DFT results

ordered Hg₀.₅Cd₀.₅O (space group C2/m), (111̄) surface plane / r2SCAN+rVV10 / electron affinity χ from a semilocal functional 4.34 eV / ionization potential (semilocal DFT) 5.38 eV
Li₂Ta₄O₁₁ (lithium tantalum oxide) (space group R3̄c), (011̄2) surface plane / r2SCAN+rVV10 (remark: about 1.8 eV less on a face of like energy) / electron affinity χ from a semilocal functional 4.54 eV / ionization potential (semilocal DFT) 8.52 eV
ordered MgTe₀.₇₅S₀.₂₅ (space group I4̄2m), (110) surface plane / r2SCAN+rVV10 (remark: from the mean of two faces 0.5 eV apart) / electron affinity χ from a semilocal functional 3.34 eV / ionization potential (semilocal DFT) 6.14 eV
HoBr2F (space group P63/mmc), (0001) surface / r2SCAN+rVV10 (remark: 4f levels left out) / electron affinity χ from a semilocal functional 3.30 eV / ionization potential (semilocal DFT) 7.55 eV
LiGaMo₂O₈ (lithium gallium molybdenum oxide) (space group P1̄), (101̄) surface plane / r2SCAN+rVV10 (remark: about 0.5 eV more on a face of like energy) / electron affinity χ from a semilocal functional 4.70 eV / ionization potential (semilocal DFT) 8.43 eV
AgZnGaTe3 (space group Cm), (010) surface / r2SCAN+rVV10 / electron affinity χ from a semilocal functional 4.34 eV / ionization potential (semilocal DFT) 4.85 eV
PrSbO4 (space group P21/c), (100) surface / r2SCAN+rVV10 (remark: about 1.2 eV more on a face of like energy; 4f levels left out) / electron affinity χ from a semilocal functional 3.08 eV / ionization potential (semilocal DFT) 6.15 eV
ErBiO₃ (erbium bismuth oxide) (space group R3c), (101̄0) surface plane / r2SCAN+rVV10 (remark: from the mean of two faces 0.4 eV apart; a learned potential puts a cut that couldn't be used 0.28 J/m² lower; 4f levels left out) / electron affinity χ from a semilocal functional 2.15 eV / ionization potential (semilocal DFT) 5.63 eV
hexagonal chromium disilicide, (0001) surface plane / r2SCAN+rVV10 / electron affinity χ from a semilocal functional 3.61 eV / ionization potential (semilocal DFT) 4.18 eV
LaSb₃O₉ (space group Cmcm), (100) surface plane / r2SCAN+rVV10 (remark: about 1.6 eV less on a face of like energy) / electron affinity χ from a semilocal functional 5.28 eV / ionization potential (semilocal DFT) 7.79 eV
pyrochlore samarium stannate, (110) surface plane / r²SCAN (remark: 4f levels left out) / electron affinity χ from a semilocal functional 2.28 eV / ionization potential (semilocal DFT) 5.88 eV
Ho₄Zr₃O₁₂ (holmium zirconium oxide) (space group P1̄), (012̄) surface plane / r²SCAN (remark: 4f levels left out) / electron affinity χ from a semilocal functional 1.98 eV / ionization potential (semilocal DFT) 6.71 eV